| Crystal | Space group | System | Method | Remark | Result |
|---|---|---|---|---|---|
| monoclinic InAl2Ga3Te3Se3 | Cm, no. 8 | - | M08-SO | - | computed band gap 3.57 eV |
| La2Pd3Zn4Al | P-4m2 | neutral Zn vacancy (site 2 of 3), 30-atom cell | r²SCAN | - | mean outward shift of the defect site's first shell of neighbours -0.057 Å; largest shift of a host atom 0.140 Å |
| tetragonal HfFe4Ge2(100) | P42/mnm, no. 136 | 6.9 Å slab | GGA-PBEsol | - | surface energy 2.34 J/m2 |
| rhombohedral Sc4Ir2Pt | R-3m, no. 166 | V_Ir^{0} defect, relative to the pure elements, supercell of 28 atoms | MS2 | doubtful: it includes the strain energy of another functional's geometry | formation energy 2.71 eV |